Simulation summary

incoming F atom adsorbed on Ir(111) with 11.6 F per nm² already on the surface, 1.03 nm² cell / rev-vdW-DF2 / minimum adsorbate–surface F–Ir distance: 1.91 angstrom
HF on the bare IrO2(110) surface, coverage 0.83 per nm², reacted: split into F (on Ir) and H (on O), 1 F-H bond opened / vdW-DF2 (remark: the thin slab distorts) / shortest F-Ir bond length between adsorbate and surface: 1.99 angstrom